Computed values

* Ba2HfTaO6 [No. 123], (110)-plane biaxial strain: +1%: MACE-MPA-0 (machine-learned potential) energy relative to the unstrained cell 2.682 meV/atom, mean in-plane stress, positive in tension 2.894 GPa
* Ag7Zr6F31 [No. 148], under uniaxial strain of +1% in the [11-20] direction: PBEsol energy relative to the unstrained cell 0.303 meV/atom, uniaxial stress, positive in tension 0.782 GPa
* NbCoSe2 [No. 115], (001)-plane biaxial strain: +1.2%: rVV10 energy relative to the unstrained cell 2.360 meV/atom, mean in-plane stress, positive in tension 1.509 GPa
* InAlAs2 [No. 156], (11-20)-plane biaxial strain: -1%: PET-OMAD-S (machine-learned potential) energy relative to the unstrained cell 1.740 meV/atom, mean in-plane stress, positive in tension -1.104 GPa
* InMn2Rh3 [No. 123], uniaxially strained by +1.6% along [001], zero transverse strain: MACE-MPA-0 (machine-learned potential) energy relative to the unstrained cell 2.709 meV/atom, uniaxial stress, positive in tension 3.511 GPa
* scheelite-type LuVO4 [I41/a], +2.4% uniaxial strain along [100], other dimensions held: r2SCAN energy relative to the unstrained cell 4.784 meV/atom, uniaxial stress, positive in tension 6.282 GPa
* CaRuCuSi2 [I-4m2], -1.5% biaxial strain in the (001) plane: PBEsol (remark: doubtful) energy relative to the unstrained cell 3.487 meV/atom
* alpha-diiron trioxide, shear strain of +2.25% between the [11-20] and [0001] directions: rigid-ion Morse (force field) energy relative to the unstrained cell 1.822 meV/atom, shear stress 2.726 GPa